{"formula": "TiTaAl6", "sg": "P4/mmm", "case": "Si substituting for Al (next to 8 Al, 2 Ta and 2 Ti), 1 in 24", "xc": "GGA-PBEsol", "substitution energy [eV]": -0.14}
{"formula": "Li2CdPb", "sg": "Fm-3m", "case": "Hg substituting for Cd, 1 out of 8", "xc": "GGA-PBEsol", "remark": "doubtful: it includes the strain energy of another functional's geometry", "substitution energy [eV]": -0.31}
{"formula": "hexagonal cadmium sulfide", "case": "Br substituting for S, 1 out of 18", "xc": "PBE+D3(BJ)", "remark": "doubtful: it includes the strain energy of another functional's geometry", "substitution energy [eV]": 0.79}
{"formula": "Sn2S2SeTe", "sg": "P3m1", "case": "Sb substituting for Te, 1 in 4", "xc": "LDA", "remark": "doubtful: it includes the strain energy of another functional's geometry", "substitution energy [eV]": 0.15}
{"formula": "SnSi5C4Ge2", "sg": "P3m1", "case": "N substituting for C (site 4 of 4), 1 out of 12", "xc": "LDA", "remark": "doubtful: it includes the strain energy of another functional's geometry", "substitution energy [eV]": -0.65}
{"formula": "ordered AlP0.5As0.5", "sg": "R3m", "case": "Hg substituting for Al (next to 1 As and 3 P), +4.5% (0001) biaxial strain ({111} of the parent cubic lattice), 1 out of 14 replaced", "xc": "r²SCAN", "remark": "doubtful: it includes the strain energy of another functional's geometry", "substitution energy [eV]": 2.18}
{"formula": "HfTa2C3", "sg": "I4/mmm", "case": "P substituting for C (next to 4 Hf and 2 Ta), 1 out of 15", "xc": "r²SCAN+D3(BJ)", "substitution energy [eV]": 1.98}
{"formula": "silver", "case": "Si on a lattice site, 1 out of 27", "xc": "GGA-PBE", "remark": "doubtful", "substitution energy [eV]": 0.56}